Simulation summary

Formula	Space group	Functional	Remark	Result
CaZn(CO3)2	R32	hybrid DFT (HSE06)	-	calculated band gap 5.88 eV
Hf₂Ta₂O₉	P1̄	DFT (r2SCAN)	-	volume 10.2 Å³/atom
PaCCl₃	P1̄	r²SCAN+rVV10	-	volume 25.7 Å³/atom
Rb₂Hf₂O₅	C2/m	hybrid DFT (HSE06)	-	calculated least direct gap 5.13 eV; density 5.82 g/cm³; energy above competing phases 43 meV/atom
Sc₃ZrAs₃S	P4/mmm	DFT (r2SCAN)	-	density 5.06 g/cm³; cohesive energy 5.33 eV/atom; states at Fermi level 0.335 per eV per atom
Cs2BeF4	Fd-3m	DFT-PBE	-	formation energy -2.85 eV/atom
YBiThO₆	Imm2	hybrid DFT (HSE06)	-	calculated least direct gap 1.33 eV
LaFeO4	Cmc21	r²SCAN+U	the magnetic order is undecided	net magnetic moment 0.56 μB/atom